DFT results

Calculations on C at the Si position (C_{Si}) in α-quartz SiO2 (P3221) (charge state 0, C2 symmetry) with PBEsol at r2SCAN's lattice yield a mean distance from C to 4 O neighbours (for the defect's C) of 1.393 Å.